Simulation summary

* bare ruthenium(10-10), reaction Hf(NMe2)4 → C8H23HfN4* + H* (by C-H scission; Hf(NMe2)4 = tetrakis(dimethylamido)hafnium) at a full inhibitor layer of (dimethylamino)trimethylsilane (bound by SiMe3(NMe2) → SiC5H14N* + ½ H2; 2.2 per nm²), lateral cell area: 0.92 nm²: r2SCAN+rVV10 (remark: its electronic state is in doubt; r2SCAN+rVV10's magnetism here may be an artefact) Bader partial charge on the reacting C atom in the transition-state structure 0.30 e, Bader partial charge on the reacting H atom in the transition-state structure -0.12 e